[PET-MAD-S 1.6 (machine-learned potential)] Cu2ZnSiS3Se (space group Cm) (remark: without LO-TO splitting): top optical phonon = 465 cm-1
[DFT (PBEsol)] FeCoPdNi (space group P4mm, tetragonal): lattice constant a = 2.557 Å, lattice constant c = 7.219 Å, density = 9.844 g/cm³, mean distance to the nearest neighbour = 2.491 Å, shortest distance between two atoms = 2.459 Å
[hybrid DFT (HSE06)] ordered Sn₀.₄₃₇₅Ge₀.₃₇₅Si₀.₁₈₇₅ (space group Pm, monoclinic), neutral tin-on-silicon antisite (Sn_{Si}) (site 1 of 3), supercell of 32 atoms: computed gap between filled and empty levels = 0.000 eV
[r2SCAN+D3(BJ)] AuGaBrI₃ (space group P1, triclinic), free-standing 2D crystal, layer count 1: hole mass (harmonic mean over directions) = 1.372 m_e
[PBEsol+D3] MgZnS2 (space group P3m1), (11-20) surface, 5.8 Å film (remark: doubtful: it includes the strain energy of another functional's geometry): surface energy = 0.71 J/m2
[PET-OMat-S (machine-learned potential)] Fe8Ir (space group I4/mmm): energy of formation = -0.02 eV/atom
[hybrid DFT (HSE06)] La₃GaSi (space group P2₁/m, monoclinic), (010) facet, 9.7 Å thick: computed band gap = 0.00 eV
[DFT (PBEsol)] Rb₂OsF₆ (space group Fm3̄m, cubic): bulk modulus = 16 GPa